Relaxed structures from a DFT study of Be on Al's site in Al7BN8 (Cm)

They can include metastable forms and reference structures, such as a clean host or a free molecule. Learned potentials proposed many of the starting structures, and made any amorphous part.

A periodic cell (Al104B15BeN120, atomic moments summing to 0.6 μB), relaxed in r2SCAN with forces of up to 0.14 eV/Å left:
240
Lattice="9.7746 -9.1373 5.2844 -9.7746 -9.1373 -5.2844 4.8652 -9.1373 -10.5552" pbc="T T T"
N -1.713 -16.377 -13.475
Al -4.744 -16.747 -13.165
Al 0.073 -22.855 -13.137
Al 0.06 -19.77 -13.124
Al 0.064 -13.668 -13.145
N -1.891 -19.69 -13.001
N 0.802 -21.308 -12.29
N 0.608 -18.22 -12.302
N -4.22 -15.228 -12.269
N 0.845 -15.192 -12.296
Al -2.39 -15.101 -12.305
B -2.58 -18.708 -12.041
N 2.969 -21.316 -10.678
N -1.937 -18.343 -10.691
N 2.976 -15.223 -10.671
N -1.911 -12.172 -10.68
Al -0.01 -18.278 -10.573
Al -4.892 -15.226 -10.56
N -1.757 -15.239 -10.572
Al 0.126 -15.224 -10.554
Al -0.011 -12.174 -10.56
N 3.156 -24.366 -10.529
Al 0.126 -21.33 -10.527
N 3.111 -18.269 -10.543
N 3.13 -12.18 -10.532
Al -2.41 -16.718 -9.665
Al -2.388 -13.736 -9.655
Al 2.493 -10.683 -9.652
N 5.559 -25.921 -9.633
Al 2.507 -22.881 -9.643
N 5.496 -22.812 -9.632
N 0.6 -19.768 -9.643
Al 2.488 -19.764 -9.647
N 5.482 -19.815 -9.636
N 0.588 -16.78 -9.648
Al 2.481 -16.779 -9.648
N -4.281 -16.731 -9.64
N 5.487 -16.724 -9.633
N -4.271 -13.73 -9.64
N 0.601 -13.679 -9.64
Al 2.485 -13.668 -9.646
N 5.49 -13.727 -9.63
N 0.612 -10.683 -9.635
N 5.481 -10.632 -9.62
Al 4.958 -22.852 -7.859
Al 0.081 -19.809 -7.853
Al 4.95 -19.78 -7.856
Al 9.837 -19.795 -7.852
Al 4.948 -16.764 -7.855
Al 0.065 -16.74 -7.862
Al -4.81 -13.684 -7.859
Al 0.068 -13.716 -7.86
Al 4.943 -13.709 -7.855
Al -4.816 -10.658 -7.851
Al 4.921 -10.712 -7.866
Al 0.071 -10.645 -7.859
N 3.046 -22.967 -7.793
N 7.922 -22.617 -7.805
N 7.918 -19.89 -7.799
N 3.031 -19.669 -7.802
N 3.03 -16.875 -7.805
Al 9.844 -16.735 -7.849
N -1.853 -16.632 -7.821
N 7.923 -16.62 -7.795
N -1.85 -13.831 -7.808
N 7.927 -13.848 -7.799
N 3.028 -13.581 -7.799
N -6.732 -10.766 -7.785
N 3.026 -10.789 -7.796
N -1.845 -10.533 -7.802
N 3.084 -7.502 -7.791
N 0.664 -21.321 -6.99
Al 2.506 -21.319 -6.974
N 5.701 -21.308 -7.012
B 7.339 -21.285 -7.008
N 10.432 -21.303 -6.988
N 0.818 -18.271 -7.016
B 2.45 -18.273 -6.996
N 5.538 -18.27 -6.989
Al 7.38 -18.261 -6.974
N 10.594 -18.267 -7.006
N -4.064 -15.224 -7.019
B -2.436 -15.223 -7.004
N 0.652 -15.23 -6.998
Al 2.492 -15.231 -6.981
N 5.705 -15.233 -7.009
B 7.339 -15.244 -6.993
N 10.436 -15.224 -6.984
Al 7.369 -12.264 -6.951
B -7.314 -12.156 -6.991
N -4.228 -12.174 -6.991
Al -2.388 -12.178 -6.986
N 0.814 -12.183 -7.013
B 2.441 -12.186 -6.994
N 5.533 -12.201 -6.981
N 5.74 -9.209 -6.965
N -4.061 -9.133 -7.009
B -2.432 -9.135 -6.993
N 0.666 -9.136 -6.995
Al 2.503 -9.133 -6.983
N 2.978 -18.271 -5.401
N 12.764 -18.272 -5.393
N -1.907 -15.226 -5.408
N 7.873 -15.237 -5.393
N 2.972 -12.182 -5.399
N -6.794 -12.149 -5.379
N -1.886 -9.143 -5.407
N 2.987 -6.089 -5.391
Al 5.018 -21.313 -5.252
Al 0.132 -18.272 -5.254
Al 4.877 -18.273 -5.273
N 8.025 -18.271 -5.25
Al -0.007 -15.227 -5.279
N 3.133 -15.227 -5.259
Al 5.01 -15.234 -5.25
Al 9.777 -15.234 -5.267
Al -4.897 -12.165 -5.276
N -1.759 -12.174 -5.257
Al 0.118 -12.179 -5.255
Al 4.867 -12.197 -5.263
Al -9.735 -9.11 -5.272
Al -4.791 -9.1 -5.25
Al 0.005 -9.139 -5.28
Al 0.15 -6.083 -5.259
N 3.14 -21.31 -5.246
Al 9.905 -18.27 -5.248
N 8.017 -12.207 -5.233
N -6.654 -9.053 -5.209
N 3.124 -9.141 -5.248
Al 4.981 -9.146 -5.212
Be -7.293 -7.592 -4.474
N 0.617 -19.82 -4.355
Al 2.499 -19.819 -4.35
Al 7.38 -19.759 -4.359
Al -2.385 -16.78 -4.365
N 5.502 -16.779 -4.355
Al 7.381 -16.788 -4.356
N 0.614 -16.723 -4.361
Al 2.496 -16.718 -4.361
Al 12.295 -16.719 -4.355
N -4.27 -13.668 -4.362
Al -2.388 -13.668 -4.369
N 0.606 -13.728 -4.361
Al 2.487 -13.739 -4.367
N 5.503 -13.687 -4.351
Al -2.404 -10.679 -4.372
Al -7.286 -10.553 -4.359
N 0.61 -10.636 -4.353
Al 2.485 -10.633 -4.358
N -4.189 -7.573 -4.412
Al -2.343 -7.577 -4.391
N 0.617 -7.638 -4.357
Al 2.495 -7.641 -4.36
N 0.63 -4.538 -4.355
Al 2.507 -4.527 -4.357
N 5.498 -19.767 -4.348
N 10.405 -16.726 -4.347
Al 7.382 -13.701 -4.344
N 10.395 -13.735 -4.347
Al 7.37 -10.752 -4.299
N -4.296 -10.664 -4.35
N 5.493 -10.699 -4.337
Al -4.738 -7.541 -2.662
Al 0.084 -16.758 -2.577
Al 9.852 -16.762 -2.573
Al 4.961 -16.738 -2.575
Al 0.075 -13.692 -2.577
Al 4.956 -13.717 -2.573
Al 9.858 -13.699 -2.568
Al 0.066 -10.665 -2.576
Al 4.951 -10.652 -2.556
Al 0.082 -7.595 -2.577
Al 4.96 -7.621 -2.57
Al 0.089 -4.569 -2.578
N -1.835 -16.871 -2.525
N 7.934 -16.874 -2.515
N 3.049 -16.625 -2.532
N 3.044 -13.808 -2.537
N -1.845 -13.571 -2.523
N 7.937 -13.583 -2.508
N -1.857 -10.771 -2.523
N 7.937 -10.788 -2.494
N 3.039 -10.526 -2.518
N 3.045 -7.731 -2.519
N -1.832 -7.477 -2.526
N -1.825 -4.681 -2.524
N 3.05 -4.43 -2.511
N 0.67 -18.268 -1.715
Al 2.512 -18.237 -1.657
Al -2.359 -15.226 -1.695
N 0.824 -15.222 -1.747
B 2.462 -15.22 -1.706
N 5.552 -15.224 -1.718
Al 7.389 -15.23 -1.693
N 10.618 -15.234 -1.732
B 12.248 -15.231 -1.71
B -2.426 -12.177 -1.72
N 0.658 -12.175 -1.717
Al 2.501 -12.178 -1.704
N 5.717 -12.184 -1.726
B 7.347 -12.191 -1.695
Al -2.393 -9.115 -1.716
N 0.826 -9.131 -1.735
B 2.457 -9.132 -1.714
N 5.549 -9.135 -1.71
Al 7.39 -9.133 -1.694
B -2.408 -6.066 -1.72
N 0.67 -6.083 -1.712
Al 2.51 -6.08 -1.7
Al -2.368 -3.035 -1.705
N 0.833 -3.035 -1.731
N 2.972 -15.21 -0.178
N 7.875 -12.184 -0.109
N 2.987 -9.129 -0.12
Al 0.192 -15.25 0.035
Al 4.853 -15.244 -0.006
N 8.055 -15.214 0.02
Al 0.008 -12.184 0.003
N 3.141 -12.171 0.018
Al 5.015 -12.184 0.028
Al 9.776 -12.182 0.012
Al 0.13 -9.132 0.02
Al 4.887 -9.133 0.008
N 8.028 -9.132 0.028
Al 0.008 -6.087 0.004
N 3.144 -6.081 0.027
Al 5.022 -6.083 0.027
Al 0.144 -3.039 0.024
Al 2.514 -13.688 0.892
N 5.5 -13.737 0.918
Al 7.384 -13.743 0.917
Al 2.501 -10.687 0.913
N 5.508 -10.631 0.923
Al 7.39 -10.624 0.92
Al 2.505 -7.576 0.914
N 5.507 -7.633 0.924
Al 2.506 -4.587 0.912
Al 9.86 -10.636 2.71
N 7.942 -10.527 2.761
B 7.363 -9.13 3.567

A periodic cell (Al104B15BeN120, charge +2, atomic moments summing to 0.7 μB), relaxed in r2SCAN with forces of up to 0.19 eV/Å left:
240
Lattice="9.7746 -9.1373 5.2844 -9.7746 -9.1373 -5.2844 4.8652 -9.1373 -10.5552" pbc="T T T"
N -1.577 -16.033 -13.675
Al -4.753 -16.749 -13.168
Al 0.067 -19.777 -13.131
Al 0.092 -13.63 -13.109
N -1.887 -19.686 -13.019
N 0.803 -21.311 -12.296
N 0.6 -18.216 -12.31
N -4.203 -15.23 -12.293
N 0.857 -15.176 -12.293
Al -2.394 -15.012 -12.28
B -2.58 -18.722 -12.048
N 2.971 -21.327 -10.687
N -1.937 -18.344 -10.708
N 2.981 -15.22 -10.676
N 3.183 -24.371 -10.551
Al -0.01 -18.281 -10.577
N 3.116 -18.28 -10.551
Al -4.89 -15.228 -10.571
N -1.748 -15.247 -10.588
Al 0.138 -15.22 -10.55
N -1.909 -12.142 -10.645
Al 0.122 -21.335 -10.536
Al -0.008 -12.153 -10.55
N 3.142 -12.167 -10.534
N 5.606 -25.929 -9.654
Al 2.499 -22.886 -9.657
N 0.598 -19.774 -9.655
Al 2.485 -19.77 -9.656
N 0.591 -16.782 -9.662
Al 2.486 -16.786 -9.663
N -4.278 -16.731 -9.657
Al -2.41 -16.723 -9.675
N -4.265 -13.732 -9.657
Al -2.383 -13.728 -9.655
N 0.604 -13.67 -9.65
Al 2.49 -13.658 -9.659
Al 2.49 -10.677 -9.657
N 5.52 -22.827 -9.639
N 5.497 -19.831 -9.643
N 5.492 -16.731 -9.647
N 5.497 -13.726 -9.641
N 0.616 -10.664 -9.634
N 5.495 -10.627 -9.635
Al 4.942 -22.842 -7.855
Al 0.077 -19.815 -7.867
Al 4.954 -19.774 -7.861
Al 9.844 -19.777 -7.851
Al 4.95 -16.763 -7.871
Al 0.065 -16.744 -7.879
Al 9.84 -16.729 -7.86
Al -4.807 -13.689 -7.874
Al 0.069 -13.713 -7.872
Al 4.947 -13.705 -7.87
Al -4.812 -10.663 -7.864
Al 4.925 -10.714 -7.879
Al 0.069 -10.637 -7.865
N 3.046 -22.969 -7.809
N 7.925 -19.863 -7.797
N 3.032 -19.672 -7.817
N 3.03 -16.881 -7.823
N -1.852 -16.636 -7.837
N 7.922 -16.61 -7.804
N -1.848 -13.834 -7.817
N 7.928 -13.846 -7.811
N 3.031 -13.574 -7.815
N 3.034 -10.785 -7.808
N -6.728 -10.75 -7.8
N -1.849 -10.521 -7.8
N 3.095 -7.502 -7.814
N 7.94 -22.514 -7.692
N 0.662 -21.326 -7.006
Al 2.503 -21.318 -6.986
N 5.703 -21.298 -7.011
N 10.451 -21.27 -6.971
B 7.355 -21.24 -6.961
N 0.819 -18.276 -7.035
B 2.45 -18.282 -7.026
N 5.54 -18.263 -6.997
N 10.599 -18.253 -7.011
Al 7.381 -18.242 -6.979
N -4.063 -15.228 -7.033
B -2.438 -15.225 -7.02
N 0.654 -15.231 -7.017
Al 2.493 -15.231 -7.024
N 5.705 -15.23 -7.025
B 7.338 -15.241 -7.01
N 10.431 -15.221 -6.989
Al 7.374 -12.268 -6.964
B -7.312 -12.164 -7.002
N -4.226 -12.177 -7.005
Al -2.387 -12.177 -6.998
N 0.818 -12.178 -7.027
B 2.445 -12.179 -7.02
N 5.54 -12.199 -6.992
N 5.747 -9.202 -6.985
N -4.076 -9.129 -7.019
B -2.424 -9.138 -7
N 0.672 -9.129 -7.007
Al 2.507 -9.133 -6.996
N 2.984 -18.285 -5.426
N 12.766 -18.262 -5.401
N -1.91 -15.231 -5.422
N 7.861 -15.233 -5.403
N -6.787 -12.156 -5.397
N 2.983 -12.172 -5.42
N -1.865 -9.162 -5.423
N 2.99 -6.092 -5.408
N 3.142 -21.316 -5.26
Al 5.019 -21.308 -5.257
Al 0.123 -18.281 -5.28
Al 4.884 -18.272 -5.284
N 8.021 -18.258 -5.253
Al 9.899 -18.26 -5.255
Al -0.017 -15.23 -5.307
N 3.132 -15.229 -5.296
Al 5.013 -15.233 -5.275
Al 9.762 -15.231 -5.278
Al -4.89 -12.18 -5.29
N -1.76 -12.183 -5.268
Al 0.112 -12.176 -5.277
Al 4.877 -12.193 -5.276
Al 0.022 -9.151 -5.292
Al -4.752 -9.118 -5.256
N 3.126 -9.143 -5.26
Al 0.159 -6.083 -5.269
N 8.013 -12.209 -5.244
Al 4.982 -9.147 -5.224
N -6.64 -9.048 -5.224
Al 2.484 -16.74 -4.462
Al 2.477 -13.721 -4.461
Be -7.39 -7.804 -4.485
N 0.621 -19.816 -4.369
Al 2.502 -19.827 -4.371
N 5.496 -19.759 -4.355
Al -2.395 -16.78 -4.384
N 5.489 -16.768 -4.354
Al 7.376 -16.778 -4.364
N 0.613 -16.726 -4.385
N 10.399 -16.716 -4.354
Al 12.28 -16.716 -4.368
N -4.273 -13.678 -4.372
Al -2.398 -13.676 -4.389
N 0.605 -13.73 -4.383
N 5.49 -13.693 -4.352
Al 7.376 -13.7 -4.356
N 10.392 -13.74 -4.356
N -4.296 -10.679 -4.358
Al -2.398 -10.69 -4.381
Al -7.274 -10.59 -4.375
N 0.617 -10.646 -4.359
Al 2.49 -10.635 -4.367
N -4.092 -7.64 -4.396
Al -2.26 -7.605 -4.39
N 0.612 -7.642 -4.364
Al 2.495 -7.645 -4.371
N 0.63 -4.537 -4.364
Al 2.508 -4.529 -4.369
Al 7.377 -19.74 -4.35
Al 7.371 -10.754 -4.311
N 5.496 -10.699 -4.35
Al -4.636 -7.531 -2.672
Al 0.054 -16.792 -2.616
Al 9.846 -16.758 -2.58
Al 4.97 -16.729 -2.579
N 3.013 -16.568 -2.576
N 3.009 -13.888 -2.574
Al -4.795 -13.718 -2.593
Al 0.044 -13.666 -2.614
Al 4.964 -13.733 -2.577
Al 9.852 -13.704 -2.577
Al 0.068 -10.667 -2.585
Al 4.954 -10.658 -2.569
Al 0.099 -7.6 -2.574
Al 4.962 -7.626 -2.584
Al 0.106 -4.571 -2.581
N -1.838 -16.865 -2.54
N 7.918 -16.865 -2.517
N -1.851 -13.579 -2.538
N 7.919 -13.593 -2.515
N -1.858 -10.778 -2.53
N 7.93 -10.798 -2.506
N 3.042 -10.566 -2.522
N 3.046 -7.747 -2.531
N -1.817 -7.478 -2.516
N -1.806 -4.674 -2.513
N 3.052 -4.429 -2.523
B 2.335 -15.231 -2.235
N 0.882 -15.227 -1.807
N 0.67 -18.264 -1.725
Al 2.5 -18.248 -1.685
Al -2.372 -15.227 -1.711
N 5.502 -15.227 -1.656
Al 7.381 -15.23 -1.686
N 10.619 -15.236 -1.742
B 12.247 -15.229 -1.721
B -2.429 -12.178 -1.727
N 0.654 -12.19 -1.724
Al 2.484 -12.204 -1.702
N 5.701 -12.198 -1.735
B 7.347 -12.196 -1.707
Al -2.385 -9.123 -1.719
N 0.833 -9.144 -1.742
B 2.459 -9.143 -1.719
N 5.548 -9.141 -1.725
Al 7.388 -9.137 -1.709
B -2.382 -6.058 -1.714
N 0.681 -6.086 -1.719
Al 2.519 -6.087 -1.712
Al -2.353 -3.02 -1.704
N 0.842 -3.031 -1.741
N 7.879 -12.178 -0.122
N 2.993 -9.146 -0.133
Al 0.022 -18.268 -0.006
Al 0.2 -15.247 0.016
N 8.058 -15.212 0.02
Al 0.004 -12.186 -0.003
N 3.151 -12.236 0.02
Al 5.04 -12.188 0.03
Al 9.782 -12.179 -0.002
Al 0.137 -9.142 0.014
Al 4.892 -9.134 -0.005
N 8.024 -9.132 0.014
Al 0.017 -6.089 -0.004
N 3.147 -6.09 0.014
Al 5.021 -6.09 0.012
Al 0.15 -3.042 0.014
Al 5.033 -15.267 0.119
N 3.265 -15.346 0.922
Al 7.438 -13.725 0.932
Al 2.517 -10.686 0.908
N 5.505 -10.631 0.918
Al 7.39 -10.621 0.91
Al 2.509 -7.582 0.904
N 5.504 -7.636 0.915
Al 2.51 -4.598 0.9
N 5.554 -13.707 0.955
Al 2.501 -13.582 1.096
Al 9.862 -10.643 2.694
N 7.948 -10.516 2.751
B 7.358 -9.127 3.557

A periodic cell (Al41B6BeN48, charge +3), relaxed in HSE06 with forces of up to 0.21 eV/Å left:
96
Lattice="9.7657 0 0.0055 4.8829 -9.1373 0.0027 -0.0177 0 -10.5579" pbc="T T T"
N 7.982 -9.077 -10.504
Al 9.957 -6.157 -10.475
N 7.998 -3.094 -10.534
Al 9.886 -3.068 -10.534
Al 5 -0.005 -10.539
Be 7.109 -7.967 -9.833
N 5.563 -7.67 -9.659
N 10.545 -7.662 -9.674
Al 12.378 -7.629 -9.679
Al 7.352 -1.546 -9.659
Al 2.523 -4.611 -9.644
N 5.501 -4.565 -9.64
N 10.392 -4.597 -9.607
N 5.451 -1.561 -9.636
Al 2.465 -1.496 -9.642
N 10.359 -1.515 -9.63
N 8.206 -6.17 -9.524
Al 7.324 -4.384 -9.442
N 8.254 -6.786 -8.414
Al 4.995 -7.625 -7.864
Al 10.079 -7.56 -7.936
Al 4.929 -4.569 -7.854
Al 9.786 -1.559 -7.869
N 12.837 -7.491 -7.799
N 3.041 -4.714 -7.795
Al 9.849 -4.507 -7.825
N 7.882 -1.601 -7.797
Al 4.944 -1.502 -7.849
N 7.914 -4.224 -7.686
N 2.992 -1.403 -7.742
N 10.374 -9.091 -7.016
Al 12.248 -9.12 -6.976
N 5.554 -6.099 -7.019
B 12.259 -6.07 -6.991
N 10.615 -6.049 -7.014
Al 7.34 -5.831 -6.973
Al 2.488 -3.112 -6.951
N 5.678 -3.023 -7.007
B 7.335 -2.962 -6.958
N 10.427 -3.019 -6.964
N 0.858 -0.059 -6.991
B 2.297 -0.456 -6.772
N 12.729 -6.098 -5.416
N 7.842 -3.005 -5.374
N 2.939 -0.085 -5.443
Al 4.854 -6.101 -5.294
N 8.005 -6.113 -5.317
Al 9.89 -6.1 -5.271
Al 4.99 -3.049 -5.253
Al 9.741 -3.041 -5.255
Al 4.864 -0.018 -5.292
N 7.977 -0.006 -5.253
N 3.114 -3.07 -5.234
Al 0.07 -0.024 -5.233
Al 7.331 -7.622 -4.478
Al 12.226 -7.652 -4.376
N 5.47 -7.603 -4.385
N 10.335 -7.65 -4.37
Al 2.466 -4.56 -4.363
N 5.489 -4.611 -4.376
Al 7.364 -4.58 -4.426
N 10.346 -4.561 -4.352
N 5.459 -1.499 -4.357
Al 2.468 -1.622 -4.3
N 10.363 -1.554 -4.336
Al 7.34 -1.484 -4.34
Al 4.913 -7.672 -2.61
Al 9.834 -7.613 -2.59
N 7.876 -7.455 -2.594
N 7.882 -4.781 -2.56
Al 9.836 -4.606 -2.576
Al 4.916 -4.545 -2.608
Al 4.945 -1.546 -2.574
Al 9.811 -1.533 -2.567
N 12.772 -7.761 -2.529
N 3.008 -4.454 -2.516
N 3.025 -1.663 -2.484
N 7.893 -1.419 -2.504
B 7.206 -6.118 -2.243
N 5.76 -6.113 -1.809
N 10.387 -6.112 -1.679
Al 12.261 -6.112 -1.708
B 2.436 -3.058 -1.711
N 5.525 -3.07 -1.719
Al 7.352 -3.079 -1.7
N 10.569 -3.068 -1.73
N 0.654 -0.011 -1.735
Al 2.479 -0.002 -1.709
N 5.682 -0.01 -1.74
B 7.33 -0.028 -1.726
N 7.894 -0.044 -0.159
N 2.969 -3.049 -0.116
Al 5.07 -6.105 -0.006
N 12.961 -6.098 0.003
Al 4.866 -3.056 -0.008
Al 9.768 -0.045 -0.024

A periodic cell (Al41B6BeN48, charge +2, net moment 1 μB), relaxed in HSE06 with forces of up to 0.15 eV/Å left:
96
Lattice="9.7657 0 0.0055 4.8829 -9.1373 0.0027 -0.0177 0 -10.5579" pbc="T T T"
N 7.981 -9.059 -10.494
Al 9.873 -9.131 -10.527
Al 5.072 -6.115 -10.547
N 8.002 -3.106 -10.538
Al 9.893 -3.071 -10.529
Al 9.88 -6.146 -10.445
Be 7.227 -7.819 -9.753
N 5.577 -7.671 -9.655
N 10.545 -7.649 -9.672
Al 12.373 -7.617 -9.668
Al 7.356 -1.557 -9.664
N 8.113 -6.217 -9.639
Al 2.526 -4.609 -9.647
N 5.504 -4.555 -9.641
N 10.412 -4.591 -9.606
N 5.456 -1.557 -9.634
Al 2.466 -1.465 -9.645
N 10.358 -1.517 -9.628
Al 7.348 -4.447 -9.468
N 8.182 -6.894 -8.414
Al 9.985 -7.54 -7.953
Al 5.016 -7.619 -7.876
Al 4.943 -4.572 -7.857
Al 9.786 -1.565 -7.869
N 12.856 -7.488 -7.794
N 3.051 -4.713 -7.795
Al 9.844 -4.53 -7.837
N 7.881 -1.598 -7.8
Al 4.946 -1.497 -7.849
N 7.912 -4.238 -7.699
N 2.992 -1.411 -7.739
N 10.36 -9.075 -7.023
Al 12.235 -9.103 -6.988
N 5.56 -6.095 -7.011
N 10.633 -6.061 -7.015
B 12.253 -6.081 -6.993
Al 7.363 -5.881 -7.022
Al 2.485 -3.12 -6.954
N 5.679 -3.02 -7.006
B 7.334 -2.971 -6.972
N 10.421 -3.034 -6.967
N 0.855 -0.068 -6.985
B 2.293 -0.462 -6.771
N 12.734 -6.101 -5.403
N 7.843 -3.009 -5.378
N 2.94 -0.088 -5.438
Al 4.858 -6.102 -5.298
N 8.009 -6.124 -5.334
Al 9.896 -6.105 -5.279
Al 4.987 -3.047 -5.255
Al 9.742 -3.046 -5.257
Al 4.867 -0.016 -5.295
N 7.969 -0.006 -5.257
N 3.109 -3.071 -5.232
Al 0.064 -0.025 -5.236
Al 7.332 -7.622 -4.48
N 10.337 -7.65 -4.362
Al 12.228 -7.651 -4.369
N 5.469 -7.607 -4.384
Al 2.468 -4.563 -4.36
N 5.487 -4.607 -4.377
Al 7.362 -4.592 -4.449
N 10.348 -4.565 -4.351
N 5.46 -1.499 -4.357
Al 2.465 -1.621 -4.296
N 10.358 -1.556 -4.334
Al 7.341 -1.487 -4.344
Al 4.914 -7.668 -2.606
Al 9.834 -7.608 -2.58
N 7.876 -7.451 -2.6
N 7.882 -4.777 -2.573
Al 9.837 -4.61 -2.572
Al 4.917 -4.545 -2.605
Al 4.946 -1.539 -2.57
Al 9.813 -1.53 -2.56
N 12.773 -7.754 -2.522
N 3.009 -4.453 -2.513
N 3.026 -1.652 -2.482
N 7.895 -1.419 -2.508
B 7.203 -6.115 -2.248
N 5.759 -6.109 -1.812
Al 7.365 -9.123 -1.679
N 10.376 -6.108 -1.659
Al 12.249 -6.107 -1.687
B 2.44 -3.051 -1.7
N 5.528 -3.066 -1.723
Al 7.356 -3.08 -1.702
N 10.572 -3.066 -1.73
N 0.655 -0.008 -1.734
N 5.686 -0.007 -1.734
B 7.332 -0.023 -1.712
N 7.903 -0.04 -0.155
N 2.976 -3.036 -0.117
N 12.977 -6.095 0.006
Al 4.874 -3.053 -0.005
Al 0.027 -0.025 -0.013

A periodic cell (Al41B6BeN48, charge +1), relaxed in HSE06:
96
Lattice="9.7657 0 0.0055 4.8829 -9.1373 0.0027 -0.0177 0 -10.5579" pbc="T T T"
N 7.981 -9.065 -10.497
Al 9.862 -9.115 -10.516
Al 5.098 -6.123 -10.535
N 8.006 -3.109 -10.54
Al 9.897 -3.074 -10.523
Al 9.816 -6.134 -10.418
N 8.046 -6.242 -9.778
N 5.542 -7.68 -9.651
Be 7.277 -7.734 -9.697
N 10.548 -7.635 -9.667
Al 12.376 -7.607 -9.66
Al 7.356 -1.564 -9.665
Al 2.532 -4.609 -9.646
N 10.43 -4.583 -9.601
N 5.511 -4.546 -9.642
N 5.459 -1.551 -9.633
N 10.358 -1.519 -9.627
Al 2.468 -1.447 -9.647
Al 7.378 -4.504 -9.494
N 8.132 -7.007 -8.392
Al 9.916 -7.515 -7.963
Al 5.032 -7.617 -7.881
Al 4.961 -4.573 -7.86
Al 9.786 -1.568 -7.87
N 12.865 -7.482 -7.782
N 3.065 -4.71 -7.792
Al 9.839 -4.544 -7.842
N 7.882 -1.595 -7.799
Al 4.947 -1.487 -7.85
N 7.912 -4.248 -7.708
N 2.992 -1.416 -7.735
Al 7.39 -5.93 -7.07
N 10.354 -9.061 -7.026
Al 12.227 -9.091 -6.994
N 5.568 -6.092 -7.005
N 10.65 -6.063 -7.012
B 12.254 -6.087 -6.993
Al 2.485 -3.123 -6.958
N 5.681 -3.014 -7.006
B 7.334 -2.981 -6.983
N 10.419 -3.04 -6.968
N 0.852 -0.077 -6.979
B 2.294 -0.458 -6.777
N 12.741 -6.101 -5.39
N 7.845 -3.011 -5.379
N 2.941 -0.088 -5.437
Al 4.864 -6.1 -5.302
N 8.012 -6.126 -5.344
Al 9.899 -6.105 -5.285
Al 9.742 -3.05 -5.259
Al 4.988 -3.046 -5.257
Al 4.869 -0.009 -5.298
N 7.965 -0.005 -5.257
N 3.108 -3.07 -5.231
Al 0.062 -0.025 -5.237
Al 7.334 -7.618 -4.483
Al 7.363 -4.6 -4.462
N 5.469 -7.608 -4.383
N 10.338 -7.647 -4.355
Al 12.229 -7.649 -4.363
Al 2.471 -4.564 -4.355
N 5.487 -4.604 -4.376
N 5.459 -1.496 -4.356
N 10.349 -4.566 -4.347
Al 2.465 -1.617 -4.296
N 10.356 -1.558 -4.333
Al 7.341 -1.489 -4.346
Al 4.914 -7.665 -2.601
Al 9.833 -7.6 -2.568
N 7.876 -7.449 -2.606
N 7.881 -4.775 -2.579
Al 9.837 -4.611 -2.566
Al 4.918 -4.546 -2.601
Al 4.944 -1.533 -2.566
Al 9.814 -1.529 -2.557
N 12.772 -7.749 -2.518
N 3.01 -4.453 -2.51
N 3.025 -1.646 -2.485
N 7.896 -1.422 -2.511
B 7.205 -6.116 -2.243
N 5.758 -6.107 -1.818
Al 7.366 -9.112 -1.663
Al 12.243 -6.105 -1.67
N 5.529 -3.063 -1.723
Al 7.359 -3.082 -1.701
N 10.574 -3.064 -1.729
B 2.444 -3.047 -1.694
N 0.653 -0.007 -1.735
N 5.688 -0.004 -1.73
B 7.329 -0.021 -1.702
N 10.371 -6.102 -1.644
N 7.9 -0.042 -0.156
N 2.98 -3.031 -0.119
N 12.991 -6.089 0.007
Al 4.878 -3.051 0.001
Al 0.03 -0.017 -0.005
